Relaxed structures from a DFT study of atomic H adsorbed on Si-terminated tetragonal MoSi2(112) precovered with 4.8 H per nm²

They can include metastable forms and reference structures, such as a clean host or a free molecule. Learned potentials proposed many of the starting structures, and made any amorphous part.

A slab (H8Mo32Si80), relaxed in rev-vdW-DF2 with the first 64 atoms held:
120
Lattice="12.8556 0 0 -0.0108 12.8556 0 0 0 22.5" pbc="T T F"
Si 0.033 0.033 6
Si 6.461 0.033 6
Si 3.244 3.247 6
Si 9.672 3.247 6
Si 0.028 6.461 6
Si 6.456 6.461 6
Si 3.239 9.675 6
Si 9.667 9.675 6
Si 4.03 0.817 6.673
Si 10.458 0.817 6.673
Si 0.814 4.031 6.673
Si 7.242 4.031 6.673
Si 4.025 7.245 6.673
Si 10.453 7.245 6.673
Si 0.808 10.459 6.673
Si 7.236 10.459 6.673
Mo 1.63 1.631 7.321
Mo 8.058 1.631 7.321
Mo 4.841 4.845 7.321
Mo 11.269 4.845 7.321
Mo 1.624 8.059 7.321
Mo 8.052 8.059 7.321
Mo 4.836 11.273 7.321
Mo 11.263 11.273 7.321
Si 5.657 2.445 7.968
Si 12.085 2.445 7.968
Si 2.44 5.659 7.968
Si 8.868 5.659 7.968
Si 5.652 8.873 7.968
Si 12.079 8.873 7.968
Si 2.435 12.087 7.968
Si 8.863 12.087 7.968
Si 0.015 0.015 8.641
Si 6.443 0.015 8.641
Si 3.226 3.229 8.641
Si 9.654 3.229 8.641
Si 0.01 6.443 8.641
Si 6.438 6.443 8.641
Si 3.221 9.657 8.641
Si 9.649 9.657 8.641
Mo 4.042 0.829 9.289
Mo 10.47 0.829 9.289
Mo 0.826 4.043 9.289
Mo 7.253 4.043 9.289
Mo 4.037 7.257 9.289
Mo 10.465 7.257 9.289
Mo 0.82 10.471 9.289
Mo 7.248 10.471 9.289
Si 1.642 1.643 9.937
Si 8.069 1.643 9.937
Si 4.853 4.857 9.937
Si 11.281 4.857 9.937
Si 1.636 8.071 9.937
Si 8.064 8.071 9.937
Si 4.847 11.285 9.937
Si 11.275 11.285 9.937
Si 5.639 2.427 10.609
Si 12.066 2.427 10.609
Si 2.422 5.641 10.609
Si 8.85 5.641 10.609
Si 5.633 8.855 10.609
Si 12.061 8.855 10.609
Si 2.417 12.069 10.609
Si 8.845 12.069 10.609
Mo 0.012 0.012 11.253
Mo 6.439 0.012 11.253
Mo 3.223 3.226 11.253
Mo 9.651 3.226 11.253
Mo 0.006 6.439 11.253
Mo 6.434 6.439 11.253
Mo 3.217 9.653 11.254
Mo 9.645 9.653 11.253
Si 4.026 0.813 11.874
Si 10.454 0.813 11.873
Si 0.81 4.027 11.874
Si 7.238 4.027 11.873
Si 4.021 7.241 11.874
Si 10.449 7.241 11.874
Si 0.804 10.455 11.873
Si 7.232 10.455 11.874
Si 1.629 1.63 12.757
Si 8.057 1.63 12.756
Si 4.841 4.844 12.757
Si 11.268 4.844 12.757
Si 1.624 8.058 12.756
Si 8.052 8.058 12.756
Si 4.835 11.272 12.757
Si 11.263 11.272 12.757
Mo 5.632 2.419 13.129
Mo 12.059 2.419 13.129
Mo 2.415 5.633 13.129
Mo 8.843 5.633 13.129
Mo 5.626 8.847 13.129
Mo 12.054 8.847 13.129
Mo 2.41 12.061 13.129
Mo 8.838 12.061 13.129
Si 0.038 0.036 13.845
Si 6.466 0.037 13.845
Si 3.25 3.251 13.845
Si 9.677 3.25 13.845
Si 0.033 6.465 13.845
Si 6.461 6.464 13.845
Si 3.244 9.678 13.845
Si 9.672 9.678 13.845
Si 3.999 0.78 14.481
Si 10.426 0.781 14.482
Si 0.783 3.994 14.481
Si 7.21 3.995 14.482
Si 3.993 7.208 14.482
Si 10.422 7.207 14.482
Si 0.776 10.423 14.482
Si 7.205 10.421 14.482
H 4.033 0.812 15.991
H 10.459 0.813 15.991
H 0.816 4.027 15.991
H 7.241 4.027 15.991
H 4.027 7.242 15.991
H 10.454 7.239 15.991
H 0.81 10.456 15.991
H 7.236 10.454 15.991

A slab (H8Mo32Si80), relaxed in rev-vdW-DF2 with the first 64 atoms held:
120
Lattice="12.8556 0 0 -0.0108 12.8556 0 0 0 22.5" pbc="T T F"
Si 0.033 0.033 6
Si 6.461 0.033 6
Si 3.244 3.247 6
Si 9.672 3.247 6
Si 0.028 6.461 6
Si 6.456 6.461 6
Si 3.239 9.675 6
Si 9.667 9.675 6
Si 4.03 0.817 6.673
Si 10.458 0.817 6.673
Si 0.814 4.031 6.673
Si 7.242 4.031 6.673
Si 4.025 7.245 6.673
Si 10.453 7.245 6.673
Si 0.808 10.459 6.673
Si 7.236 10.459 6.673
Mo 1.63 1.631 7.321
Mo 8.058 1.631 7.321
Mo 4.841 4.845 7.321
Mo 11.269 4.845 7.321
Mo 1.624 8.059 7.321
Mo 8.052 8.059 7.321
Mo 4.836 11.273 7.321
Mo 11.263 11.273 7.321
Si 5.657 2.445 7.968
Si 12.085 2.445 7.968
Si 2.44 5.659 7.968
Si 8.868 5.659 7.968
Si 5.652 8.873 7.968
Si 12.079 8.873 7.968
Si 2.435 12.087 7.968
Si 8.863 12.087 7.968
Si 0.015 0.015 8.641
Si 6.443 0.015 8.641
Si 3.226 3.229 8.641
Si 9.654 3.229 8.641
Si 0.01 6.443 8.641
Si 6.438 6.443 8.641
Si 3.221 9.657 8.641
Si 9.649 9.657 8.641
Mo 4.042 0.829 9.289
Mo 10.47 0.829 9.289
Mo 0.826 4.043 9.289
Mo 7.253 4.043 9.289
Mo 4.037 7.257 9.289
Mo 10.465 7.257 9.289
Mo 0.82 10.471 9.289
Mo 7.248 10.471 9.289
Si 1.642 1.643 9.937
Si 8.069 1.643 9.937
Si 4.853 4.857 9.937
Si 11.281 4.857 9.937
Si 1.636 8.071 9.937
Si 8.064 8.071 9.937
Si 4.847 11.285 9.937
Si 11.275 11.285 9.937
Si 5.639 2.427 10.609
Si 12.066 2.427 10.609
Si 2.422 5.641 10.609
Si 8.85 5.641 10.609
Si 5.633 8.855 10.609
Si 12.061 8.855 10.609
Si 2.417 12.069 10.609
Si 8.845 12.069 10.609
Mo 0.016 0.013 11.254
Mo 6.435 0.013 11.254
Mo 3.219 3.243 11.264
Mo 9.651 3.227 11.254
Mo 0.024 6.444 11.268
Mo 6.429 6.441 11.257
Mo 3.218 9.651 11.255
Mo 9.655 9.653 11.257
Si 0.805 10.455 11.847
Si 4.028 0.806 11.869
Si 10.45 0.816 11.871
Si 0.816 4.024 11.871
Si 7.24 4.028 11.872
Si 4.029 7.239 11.88
Si 10.443 7.247 11.869
Si 7.229 10.459 11.869
Si 4.848 4.835 12.748
Si 11.263 4.844 12.749
Si 1.623 8.055 12.72
Si 11.246 11.284 12.738
Si 1.627 1.634 12.773
Si 8.055 1.631 12.761
Si 8.054 8.06 12.764
Si 4.838 11.275 12.766
Mo 5.631 2.421 13.127
Mo 12.051 2.424 13.123
Mo 8.845 5.633 13.127
Mo 5.636 8.852 13.115
Mo 8.832 12.062 13.125
Mo 2.412 5.628 13.226
Mo 12.049 8.84 13.168
Mo 2.398 12.053 13.158
Si 12.852 0.078 13.848
Si 3.238 3.238 13.849
Si 6.458 6.467 13.848
Si 3.259 9.659 13.842
Si 9.655 9.681 13.848
Si 6.46 0.047 13.85
Si 9.671 3.259 13.854
Si -0.005 6.458 13.851
Si 0.754 10.449 14.297
Si 3.939 0.849 14.477
Si 10.384 0.814 14.475
Si 7.186 4.028 14.472
Si 0.648 4.055 14.487
Si 10.403 7.182 14.494
Si 3.97 7.279 14.497
Si 7.188 10.437 14.475
H 2.702 5.947 14.93
H 3.971 0.842 15.986
H 10.431 0.829 15.983
H 7.205 4.037 15.982
H 0.732 4.084 15.992
H 10.456 7.243 16.002
H 4.053 7.347 15.996
H 7.21 10.47 15.985

A slab (H8Mo32Si80), relaxed in rev-vdW-DF2 with the first 64 atoms held:
120
Lattice="12.8556 0 0 -0.0108 12.8556 0 0 0 22.5" pbc="T T F"
Si 0.033 0.033 6
Si 6.461 0.033 6
Si 3.244 3.247 6
Si 9.672 3.247 6
Si 0.028 6.461 6
Si 6.456 6.461 6
Si 3.239 9.675 6
Si 9.667 9.675 6
Si 4.03 0.817 6.673
Si 10.458 0.817 6.673
Si 0.814 4.031 6.673
Si 7.242 4.031 6.673
Si 4.025 7.245 6.673
Si 10.453 7.245 6.673
Si 0.808 10.459 6.673
Si 7.236 10.459 6.673
Mo 1.63 1.631 7.321
Mo 8.058 1.631 7.321
Mo 4.841 4.845 7.321
Mo 11.269 4.845 7.321
Mo 1.624 8.059 7.321
Mo 8.052 8.059 7.321
Mo 4.836 11.273 7.321
Mo 11.263 11.273 7.321
Si 5.657 2.445 7.968
Si 12.085 2.445 7.968
Si 2.44 5.659 7.968
Si 8.868 5.659 7.968
Si 5.652 8.873 7.968
Si 12.079 8.873 7.968
Si 2.435 12.087 7.968
Si 8.863 12.087 7.968
Si 0.015 0.015 8.641
Si 6.443 0.015 8.641
Si 3.226 3.229 8.641
Si 9.654 3.229 8.641
Si 0.01 6.443 8.641
Si 6.438 6.443 8.641
Si 3.221 9.657 8.641
Si 9.649 9.657 8.641
Mo 4.042 0.829 9.289
Mo 10.47 0.829 9.289
Mo 0.826 4.043 9.289
Mo 7.253 4.043 9.289
Mo 4.037 7.257 9.289
Mo 10.465 7.257 9.289
Mo 0.82 10.471 9.289
Mo 7.248 10.471 9.289
Si 1.642 1.643 9.937
Si 8.069 1.643 9.937
Si 4.853 4.857 9.937
Si 11.281 4.857 9.937
Si 1.636 8.071 9.937
Si 8.064 8.071 9.937
Si 4.847 11.285 9.937
Si 11.275 11.285 9.937
Si 5.639 2.427 10.609
Si 12.066 2.427 10.609
Si 2.422 5.641 10.609
Si 8.85 5.641 10.609
Si 5.633 8.855 10.609
Si 12.061 8.855 10.609
Si 2.417 12.069 10.609
Si 8.845 12.069 10.609
Mo 0.022 0.009 11.256
Mo 6.441 0.015 11.252
Mo 3.224 3.244 11.26
Mo 9.648 3.225 11.255
Mo 0.027 6.435 11.262
Mo 6.428 6.437 11.258
Mo 3.218 9.658 11.261
Mo 9.647 9.652 11.254
Si 4.026 0.811 11.847
Si 10.451 0.812 11.869
Si 0.805 4.036 11.872
Si 7.24 4.026 11.868
Si 4.025 7.24 11.878
Si 10.443 7.242 11.872
Si 0.804 10.457 11.867
Si 7.239 10.453 11.87
Si 1.619 1.635 12.737
Si 4.849 4.837 12.747
Si 1.616 8.067 12.748
Si 4.848 11.254 12.733
Si 8.061 1.63 12.763
Si 11.269 4.84 12.769
Si 8.054 8.052 12.756
Si 11.265 11.273 12.766
Mo 12.056 2.412 13.124
Mo 8.844 5.63 13.126
Mo 5.633 8.848 13.118
Mo 12.056 8.845 13.126
Mo 8.843 12.058 13.124
Mo 5.622 2.411 13.158
Mo 2.41 5.636 13.224
Mo 2.403 12.056 13.169
Si 3.236 3.232 13.844
Si 0.02 6.453 13.848
Si 6.464 6.457 13.849
Si 3.242 9.665 13.848
Si 9.687 9.664 13.849
Si 6.499 12.85 13.845
Si 0.029 0.031 13.851
Si 9.685 3.241 13.853
Si 4.044 0.728 14.302
Si 10.447 0.751 14.476
Si 0.851 3.846 14.486
Si 7.224 4.005 14.469
Si 10.487 7.126 14.484
Si 4.025 7.227 14.497
Si 0.782 10.387 14.481
Si 7.256 10.368 14.475
H 2.731 5.92 14.928
H 10.474 0.787 15.986
H 0.894 3.921 15.992
H 7.214 4.006 15.978
H 10.506 7.187 15.992
H 4.094 7.305 15.996
H 0.821 10.418 15.989
H 7.258 10.42 15.984

A slab (H9Mo32Si80), relaxed in rev-vdW-DF2 with the first 64 atoms held:
121
Lattice="12.8556 0 0 -0.0108 12.8556 0 0 0 22.5" pbc="T T F"
Si 0.033 0.033 6
Si 6.461 0.033 6
Si 3.244 3.247 6
Si 9.672 3.247 6
Si 0.028 6.461 6
Si 6.456 6.461 6
Si 3.239 9.675 6
Si 9.667 9.675 6
Si 4.03 0.817 6.673
Si 10.458 0.817 6.673
Si 0.814 4.031 6.673
Si 7.242 4.031 6.673
Si 4.025 7.245 6.673
Si 10.453 7.245 6.673
Si 0.808 10.459 6.673
Si 7.236 10.459 6.673
Mo 1.63 1.631 7.321
Mo 8.058 1.631 7.321
Mo 4.841 4.845 7.321
Mo 11.269 4.845 7.321
Mo 1.624 8.059 7.321
Mo 8.052 8.059 7.321
Mo 4.836 11.273 7.321
Mo 11.263 11.273 7.321
Si 5.657 2.445 7.968
Si 12.085 2.445 7.968
Si 2.44 5.659 7.968
Si 8.868 5.659 7.968
Si 5.652 8.873 7.968
Si 12.079 8.873 7.968
Si 2.435 12.087 7.968
Si 8.863 12.087 7.968
Si 0.015 0.015 8.641
Si 6.443 0.015 8.641
Si 3.226 3.229 8.641
Si 9.654 3.229 8.641
Si 0.01 6.443 8.641
Si 6.438 6.443 8.641
Si 3.221 9.657 8.641
Si 9.649 9.657 8.641
Mo 4.042 0.829 9.289
Mo 10.47 0.829 9.289
Mo 0.826 4.043 9.289
Mo 7.253 4.043 9.289
Mo 4.037 7.257 9.289
Mo 10.465 7.257 9.289
Mo 0.82 10.471 9.289
Mo 7.248 10.471 9.289
Si 1.642 1.643 9.937
Si 8.069 1.643 9.937
Si 4.853 4.857 9.937
Si 11.281 4.857 9.937
Si 1.636 8.071 9.937
Si 8.064 8.071 9.937
Si 4.847 11.285 9.937
Si 11.275 11.285 9.937
Si 5.639 2.427 10.609
Si 12.066 2.427 10.609
Si 2.422 5.641 10.609
Si 8.85 5.641 10.609
Si 5.633 8.855 10.609
Si 12.061 8.855 10.609
Si 2.417 12.069 10.609
Si 8.845 12.069 10.609
Mo 0.013 0.011 11.253
Mo 6.44 0.006 11.257
Mo 3.224 3.224 11.254
Mo 9.65 3.227 11.253
Mo 0.005 6.44 11.254
Mo 6.429 6.459 11.263
Mo 3.237 9.649 11.263
Mo 9.64 9.654 11.257
Si 4.026 0.815 11.872
Si 10.455 0.815 11.872
Si 0.808 4.025 11.873
Si 7.241 4.02 11.873
Si 4.024 7.242 11.872
Si 10.45 7.24 11.871
Si 0.798 10.458 11.872
Si 7.234 10.457 11.882
Si 8.058 8.048 12.743
Si 4.825 11.278 12.741
Si 1.627 1.632 12.761
Si 8.057 1.631 12.76
Si 4.837 4.843 12.76
Si 11.27 4.842 12.762
Si 1.622 8.055 12.758
Si 11.263 11.273 12.758
Mo 5.63 2.42 13.127
Mo 12.058 2.418 13.127
Mo 2.411 5.63 13.125
Mo 8.841 5.635 13.129
Mo 12.055 8.846 13.127
Mo 2.411 12.059 13.129
Mo 8.842 12.066 13.118
Mo 5.623 8.845 13.228
Si 0.041 0.034 13.846
Si 6.458 0.041 13.844
Si 3.247 3.251 13.849
Si 9.67 3.258 13.846
Si 6.455 6.44 13.848
Si 0.031 6.464 13.849
Si 3.213 9.677 13.847
Si 9.675 9.672 13.844
Si 4.009 0.78 14.475
Si 10.42 0.788 14.478
Si 0.776 3.994 14.478
Si 7.161 4.029 14.487
Si 3.941 7.192 14.488
Si 10.416 7.222 14.475
Si 0.79 10.394 14.487
Si 7.234 10.453 14.499
H 5.922 9.166 14.929
H 4.027 0.792 15.985
H 10.45 0.815 15.988
H 0.809 4.028 15.988
H 7.214 4.059 15.995
H 10.429 7.241 15.985
H 4.002 7.252 15.994
H 0.828 10.442 15.995
H 7.306 10.521 15.999

A slab (H9Mo32Si80), relaxed in rev-vdW-DF2 with the first 64 atoms held:
121
Lattice="12.8556 0 0 -0.0108 12.8556 0 0 0 22.5" pbc="T T F"
Si 0.033 0.033 6
Si 6.461 0.033 6
Si 3.244 3.247 6
Si 9.672 3.247 6
Si 0.028 6.461 6
Si 6.456 6.461 6
Si 3.239 9.675 6
Si 9.667 9.675 6
Si 4.03 0.817 6.673
Si 10.458 0.817 6.673
Si 0.814 4.031 6.673
Si 7.242 4.031 6.673
Si 4.025 7.245 6.673
Si 10.453 7.245 6.673
Si 0.808 10.459 6.673
Si 7.236 10.459 6.673
Mo 1.63 1.631 7.321
Mo 8.058 1.631 7.321
Mo 4.841 4.845 7.321
Mo 11.269 4.845 7.321
Mo 1.624 8.059 7.321
Mo 8.052 8.059 7.321
Mo 4.836 11.273 7.321
Mo 11.263 11.273 7.321
Si 5.657 2.445 7.968
Si 12.085 2.445 7.968
Si 2.44 5.659 7.968
Si 8.868 5.659 7.968
Si 5.652 8.873 7.968
Si 12.079 8.873 7.968
Si 2.435 12.087 7.968
Si 8.863 12.087 7.968
Si 0.015 0.015 8.641
Si 6.443 0.015 8.641
Si 3.226 3.229 8.641
Si 9.654 3.229 8.641
Si 0.01 6.443 8.641
Si 6.438 6.443 8.641
Si 3.221 9.657 8.641
Si 9.649 9.657 8.641
Mo 4.042 0.829 9.289
Mo 10.47 0.829 9.289
Mo 0.826 4.043 9.289
Mo 7.253 4.043 9.289
Mo 4.037 7.257 9.289
Mo 10.465 7.257 9.289
Mo 0.82 10.471 9.289
Mo 7.248 10.471 9.289
Si 1.642 1.643 9.937
Si 8.069 1.643 9.937
Si 4.853 4.857 9.937
Si 11.281 4.857 9.937
Si 1.636 8.071 9.937
Si 8.064 8.071 9.937
Si 4.847 11.285 9.937
Si 11.275 11.285 9.937
Si 5.639 2.427 10.609
Si 12.066 2.427 10.609
Si 2.422 5.641 10.609
Si 8.85 5.641 10.609
Si 5.633 8.855 10.609
Si 12.061 8.855 10.609
Si 2.417 12.069 10.609
Si 8.845 12.069 10.609
Mo 0.012 0.011 11.255
Mo 6.446 0.028 11.266
Mo 3.24 3.222 11.262
Mo 9.65 3.227 11.255
Mo 6.434 6.436 11.257
Mo 0.005 6.455 11.263
Mo 3.214 9.653 11.256
Mo 9.664 9.657 11.267
Si 10.455 0.814 11.846
Si 4.023 0.82 11.872
Si 0.804 4.021 11.866
Si 7.233 4.031 11.88
Si 4.022 7.241 11.869
Si 10.452 7.241 11.868
Si 0.811 10.45 11.879
Si 7.23 10.453 11.869
Si 8.051 1.63 12.724
Si 11.266 11.263 12.724
Si 1.636 1.625 12.776
Si 11.269 4.843 12.77
Si 4.833 4.851 12.754
Si 1.632 8.048 12.75
Si 8.053 8.055 12.765
Si 4.838 11.266 12.763
Mo 2.414 5.632 13.127
Mo 8.843 5.637 13.113
Mo 5.626 8.845 13.125
Mo 2.416 12.056 13.112
Mo 5.624 2.414 13.222
Mo 12.049 2.408 13.158
Mo 12.051 8.837 13.224
Mo 8.832 12.053 13.166
Si 0.065 0.005 13.847
Si 3.24 3.238 13.848
Si 9.65 3.266 13.847
Si 0.047 6.419 13.85
Si 6.46 6.463 13.852
Si 9.656 9.648 13.851
Si 3.248 9.668 13.853
Si 6.466 12.842 13.852
Si 10.433 0.774 14.297
Si 4.103 0.598 14.481
Si 0.854 3.919 14.481
Si 7.253 3.987 14.493
Si 10.457 7.102 14.481
Si 4.006 7.213 14.463
Si 7.271 10.299 14.498
Si 0.788 10.452 14.493
H 5.947 2.69 14.928
H 12.386 9.111 14.926
H 4.113 0.683 15.988
H 0.851 3.964 15.989
H 7.322 4.07 15.992
H 4 7.21 15.973
H 10.507 7.157 15.988
H 7.3 10.384 16.004
H 0.859 10.53 15.992

A slab (H9Mo32Si80), relaxed in rev-vdW-DF2 with the first 64 atoms held:
121
Lattice="12.8556 0 0 -0.0108 12.8556 0 0 0 22.5" pbc="T T F"
Si 0.033 0.033 6
Si 6.461 0.033 6
Si 3.244 3.247 6
Si 9.672 3.247 6
Si 0.028 6.461 6
Si 6.456 6.461 6
Si 3.239 9.675 6
Si 9.667 9.675 6
Si 4.03 0.817 6.673
Si 10.458 0.817 6.673
Si 0.814 4.031 6.673
Si 7.242 4.031 6.673
Si 4.025 7.245 6.673
Si 10.453 7.245 6.673
Si 0.808 10.459 6.673
Si 7.236 10.459 6.673
Mo 1.63 1.631 7.321
Mo 8.058 1.631 7.321
Mo 4.841 4.845 7.321
Mo 11.269 4.845 7.321
Mo 1.624 8.059 7.321
Mo 8.052 8.059 7.321
Mo 4.836 11.273 7.321
Mo 11.263 11.273 7.321
Si 5.657 2.445 7.968
Si 12.085 2.445 7.968
Si 2.44 5.659 7.968
Si 8.868 5.659 7.968
Si 5.652 8.873 7.968
Si 12.079 8.873 7.968
Si 2.435 12.087 7.968
Si 8.863 12.087 7.968
Si 0.015 0.015 8.641
Si 6.443 0.015 8.641
Si 3.226 3.229 8.641
Si 9.654 3.229 8.641
Si 0.01 6.443 8.641
Si 6.438 6.443 8.641
Si 3.221 9.657 8.641
Si 9.649 9.657 8.641
Mo 4.042 0.829 9.289
Mo 10.47 0.829 9.289
Mo 0.826 4.043 9.289
Mo 7.253 4.043 9.289
Mo 4.037 7.257 9.289
Mo 10.465 7.257 9.289
Mo 0.82 10.471 9.289
Mo 7.248 10.471 9.289
Si 1.642 1.643 9.937
Si 8.069 1.643 9.937
Si 4.853 4.857 9.937
Si 11.281 4.857 9.937
Si 1.636 8.071 9.937
Si 8.064 8.071 9.937
Si 4.847 11.285 9.937
Si 11.275 11.285 9.937
Si 5.639 2.427 10.609
Si 12.066 2.427 10.609
Si 2.422 5.641 10.609
Si 8.85 5.641 10.609
Si 5.633 8.855 10.609
Si 12.061 8.855 10.609
Si 2.417 12.069 10.609
Si 8.845 12.069 10.609
Mo 0.011 0.012 11.253
Mo 6.434 0.031 11.263
Mo 3.242 3.221 11.263
Mo 9.645 3.226 11.257
Mo 0.007 6.439 11.253
Mo 6.435 6.434 11.257
Mo 3.219 9.652 11.254
Mo 9.644 9.655 11.253
Si 4.03 0.814 11.872
Si 10.455 0.813 11.871
Si 0.804 4.029 11.872
Si 7.238 4.03 11.882
Si 4.019 7.243 11.871
Si 10.45 7.241 11.872
Si 7.237 10.447 11.872
Si 0.802 10.454 11.873
Si 8.064 1.621 12.742
Si 4.831 4.852 12.742
Si 1.628 1.627 12.757
Si 11.269 4.845 12.758
Si 1.622 8.06 12.762
Si 8.053 8.058 12.761
Si 4.833 11.27 12.76
Si 11.264 11.271 12.762
Mo 12.062 2.417 13.127
Mo 2.416 5.632 13.129
Mo 8.849 5.637 13.118
Mo 5.625 8.848 13.127
Mo 12.052 8.847 13.127
Mo 2.406 12.057 13.125
Mo 8.834 12.063 13.129
Mo 5.628 2.418 13.228
Si 0.039 0.034 13.849
Si 6.459 0.014 13.848
Si 9.685 3.241 13.844
Si 3.219 3.251 13.846
Si 0.035 6.462 13.846
Si 6.456 6.466 13.845
Si 3.245 9.677 13.849
Si 9.664 9.686 13.846
Si 3.949 0.762 14.488
Si 10.43 0.785 14.475
Si 0.794 3.967 14.486
Si 7.253 4.013 14.499
Si 4.014 7.198 14.475
Si 10.414 7.217 14.478
Si 0.78 10.413 14.478
Si 7.153 10.459 14.486
H 5.925 2.739 14.928
H 4.009 0.824 15.994
H 10.44 0.808 15.985
H 0.833 4.014 15.995
H 7.32 4.083 15.998
H 4.028 7.213 15.985
H 10.445 7.244 15.988
H 0.81 10.449 15.988
H 7.207 10.487 15.995

A slab (H9Mo32Si80), relaxed in rev-vdW-DF2 with the first 64 atoms held:
121
Lattice="12.8556 0 0 -0.0108 12.8556 0 0 0 22.5" pbc="T T F"
Si 0.033 0.033 6
Si 6.461 0.033 6
Si 3.244 3.247 6
Si 9.672 3.247 6
Si 0.028 6.461 6
Si 6.456 6.461 6
Si 3.239 9.675 6
Si 9.667 9.675 6
Si 4.03 0.817 6.673
Si 10.458 0.817 6.673
Si 0.814 4.031 6.673
Si 7.242 4.031 6.673
Si 4.025 7.245 6.673
Si 10.453 7.245 6.673
Si 0.808 10.459 6.673
Si 7.236 10.459 6.673
Mo 1.63 1.631 7.321
Mo 8.058 1.631 7.321
Mo 4.841 4.845 7.321
Mo 11.269 4.845 7.321
Mo 1.624 8.059 7.321
Mo 8.052 8.059 7.321
Mo 4.836 11.273 7.321
Mo 11.263 11.273 7.321
Si 5.657 2.445 7.968
Si 12.085 2.445 7.968
Si 2.44 5.659 7.968
Si 8.868 5.659 7.968
Si 5.652 8.873 7.968
Si 12.079 8.873 7.968
Si 2.435 12.087 7.968
Si 8.863 12.087 7.968
Si 0.015 0.015 8.641
Si 6.443 0.015 8.641
Si 3.226 3.229 8.641
Si 9.654 3.229 8.641
Si 0.01 6.443 8.641
Si 6.438 6.443 8.641
Si 3.221 9.657 8.641
Si 9.649 9.657 8.641
Mo 4.042 0.829 9.289
Mo 10.47 0.829 9.289
Mo 0.826 4.043 9.289
Mo 7.253 4.043 9.289
Mo 4.037 7.257 9.289
Mo 10.465 7.257 9.289
Mo 0.82 10.471 9.289
Mo 7.248 10.471 9.289
Si 1.642 1.643 9.937
Si 8.069 1.643 9.937
Si 4.853 4.857 9.937
Si 11.281 4.857 9.937
Si 1.636 8.071 9.937
Si 8.064 8.071 9.937
Si 4.847 11.285 9.937
Si 11.275 11.285 9.937
Si 5.639 2.427 10.609
Si 12.066 2.427 10.609
Si 2.422 5.641 10.609
Si 8.85 5.641 10.609
Si 5.633 8.855 10.609
Si 12.061 8.855 10.609
Si 2.417 12.069 10.609
Si 8.845 12.069 10.609
Mo 0.029 0.014 11.257
Mo 6.44 0.029 11.271
Mo 3.243 3.216 11.267
Mo 9.649 3.227 11.253
Mo 0.009 6.434 11.254
Mo 6.433 6.437 11.257
Mo 3.215 9.673 11.264
Mo 9.645 9.662 11.256
Si 10.458 0.809 11.847
Si 4.017 0.826 11.885
Si 0.803 4.027 11.868
Si 7.238 4.035 11.878
Si 4.021 7.237 11.871
Si 10.452 7.235 11.867
Si 0.812 10.448 11.872
Si 7.236 10.452 11.866
Si 8.054 1.638 12.712
Si 4.838 11.255 12.74
Si 11.27 11.258 12.736
Si 1.624 1.635 12.759
Si 11.27 4.845 12.769
Si 4.828 4.856 12.759
Si 1.621 8.061 12.775
Si 8.058 8.057 12.757
Mo 2.412 5.633 13.124
Mo 8.843 5.643 13.116
Mo 5.626 8.849 13.127
Mo 12.047 8.84 13.122
Mo 5.633 2.419 13.219
Mo 12.047 2.407 13.157
Mo 2.401 12.05 13.215
Mo 8.834 12.05 13.169
Si 0.013 0.022 13.839
Si 9.631 3.287 13.846
Si 6.443 6.486 13.848
Si 9.687 9.649 13.85
Si 6.483 12.835 13.841
Si 3.245 3.24 13.855
Si 0.044 6.456 13.852
Si 3.234 9.667 13.861
Si 10.352 0.844 14.305
Si 4.187 0.574 14.499
Si 0.888 3.899 14.472
Si 7.172 4.068 14.49
Si 10.454 7.165 14.472
Si 3.913 7.28 14.475
Si 7.273 10.302 14.487
Si 0.624 10.493 14.485
H 5.989 2.605 14.926
H 2.632 12.456 14.91
H 4.242 0.682 15.995
H 0.858 3.922 15.981
H 7.244 4.131 15.99
H 10.47 7.206 15.981
H 3.971 7.266 15.983
H 7.288 10.385 15.995
H 0.682 10.549 15.991
